DFT (PBE) run on WGeSiO₆ (No. 3) finished: formation energy from the elements = -2.0 eV atom⁻¹
DFT (PBE) run on Hg₂SSe (No. 156) (remark: doubtful) finished: polycrystalline shear modulus in the Voigt-Reuss-Hill approximation = 13.47 GPa, polycrystalline Young's modulus (Hill) = 36.79 GPa, elastic stiffness constant C11 = 64.04 GPa, elastic stiffness constant C12 = 40.09 GPa, elastic stiffness constant C13 = 31.18 GPa, elastic stiffness constant C33 = 77.27 GPa